CH$_{3}$NH$_{2}$* on NiSi(010) (Ni/Si termination, cell with b < a < c); rev-vdW-DF2 (remark: this method missed its lab check on binding energies); harmonic ΔG$_{ads}$ at 200 °C, 10 Pa: -0.15 eV; harmonic ΔG$_{ads}$ at 300 °C, 10 Pa: 0.10 eV; harmonic ΔG$_{ads}$ at 400 °C, 10 Pa: 0.35 eV
amorphous InGaZnO_x (In/Ga/Zn molar ratio 1/3/2), Zn atom (bonded to 4 O; to 5 O without the defect; 2.53 Å from the defect) at an O vacancy (charge 0; the missing O was bonded to 2 In, 1 Ga and 1 Zn; nearest metals In at 1.8 Å, In at 1.9 Å, Ga at 2.2 Å, Zn at 2.5 Å and Ga at 3.6 Å); r²SCAN (remark: such values missed their lab check; a learned potential made the glass); zinc-67 quadrupolar coupling C_Q: 17.7 MHz; EFG asymmetry parameter η: 0.63
gaseous ZrCpBr⁺, doublet, cation of: bromo(cyclopentadienyl)zirconium; ωB97X-D3(BJ); Hirshfeld charge of the zirconium atom: 0.89 e; net Hirshfeld charge on the C₅H₅ ligand: 0.23 e; Hirshfeld charge of the bromine atom: -0.12 e; Hirshfeld spin density on Zr: 0.87; Cp spin population (Hirshfeld): 0.12; Hirshfeld spin density on Br: 0.01
4H-carborundum in No. 186, Fe in an interstitial position (Fe$_{i}$), spin magnetic moments of 1 and 0 μB in charge states -1 and -2, respectively; HISS (remark: this method missed its lab check); trap level E$_{t}$ − E$_{v}$ (1-/2-): 3.51 eV; trap depth E$_{c}$ − E$_{t}$ (1-/2-): 0.17 eV
amorphous MoO3 with 4.1 OH per nm² (a model of molybdenum's native oxide), reaction HfCpCl3 → Hf(C5H5)Cl2* + Cl* (HfCpCl3 = trichloro(cyclopentadienyl)hafnium), 1.46 nm² cell, gas at 10 Pa; transition-state theory on r2SCAN+rVV10 (remark: this method missed its lab check on sticking probabilities; from a constrained structure, not a true saddle; one patch of a glass that a learned potential made; with estimated vibrations); base-10 logarithm of the Arrhenius A factor for reaction from the adsorbed precursor state in s⁻¹ at 250 °C: 12.4; log10 of the first-order rate constant for reaction of the adsorbed species, in s⁻¹, at 250 °C: 7.1
the gas-phase ion-pair formation e⁻ + C5F12 → n-C4F9⁻ + CF3⁺ + e⁻, parent molecule: perfluoropentane; ωB97M-V//ωB97X-D3(BJ) (remark: not checked against measurements); thermochemical onset at 0 K: 10.70 eV
Si_Ta substitutional defect in amorphous Cu$_{50}$Ta$_{50}$, averaged over the different sites; r²SCAN (remark: not checked against measurements; a learned potential made the glass; only 2 sites gave a value); substitutional formation energy referenced to bulk Si and bulk Ta: -0.58 eV
acetone adsorbed on hydroxylated α-Al2O3(0001), with 15.3 bridging OH per nm², intact molecule, surface coverage 0.73 nm^-2; RPBE-D3//r2SCAN+rVV10 (remark: not checked against measurements); adsorption energy E$_{ads}$ (negative = exothermic): -0.60 eV
gas-phase ion-pair formation e⁻ + GeCl2(OMe) → GeCl2⁻ + OCH3⁺ (rearranged) + e⁻; r2SCAN-D4//ωB97X-D3(BJ) (remark: not checked against measurements); thermochemical onset at 0 K: 7.61 eV
LaIr3B2 in P6/mmm, r2SCAN structure; LAK; Sharvin conductance per unit area through the (0001) plane: 0.474 ×10¹⁵ S/m²; Sharvin conductance per unit area through the (10$\bar{1}$0) plane: 0.329 ×10¹⁵ S/m²; Sharvin conductance per unit area through the (11$\bar{2}$0) plane: 0.326 ×10¹⁵ S/m²; Sharvin conductance per unit area through the (10$\bar{1}$1) plane: 0.444 ×10¹⁵ S/m²
indium zinc oxide (amorphous, 1 In per 3 Zn), O atom (bonded to 2 In and 2 Zn; 3.95 Å from the defect) at an O vacancy (charge +2; the missing O was bonded to 1 In and 3 Zn; nearest metals Zn at 2.0 Å, Zn at 2.3 Å, In at 2.6 Å, Zn at 2.7 Å and Zn at 3.3 Å); r²SCAN (remark: such values missed their lab check; a learned potential made the glass; the sign means little, as η is near 1); ¹⁷O quadrupole coupling constant (C_Q): -2.43 MHz; EFG asymmetry parameter η: 0.90
the reaction MoO2(CH3)Cl* + H* → MoO2Cl* + CH4* on Mo(110); harmonic transition-state theory on optB88-vdW//rev-vdW-DF2 (remark: the same calculation in rev-vdW-DF2 missed its lab check on barriers; the saddle is only one stage's, and another may be higher; DFT didn't follow the whole path); log10 of the forward rate constant in s⁻¹ at 200 °C, per site at unit coverages: 3.7; log10 of the forward rate constant in s⁻¹ at 300 °C, per site at unit coverages: 5.5; log10 of the forward rate constant in s⁻¹ at 400 °C, per site at unit coverages: 6.8; log10 k$_{b}$ (s⁻¹ per site, unit coverages) at 300 °C: 5.1